Formula & Space group & System & Theory & Density of states within about 0.2 eV of the Fermi level [states/eV per atom] \\
\hline
Cu2Te2Se & C2/m, #12 & at the lattice parameters of Ag2Te2Se & DFT-r2SCAN & 0.708 \\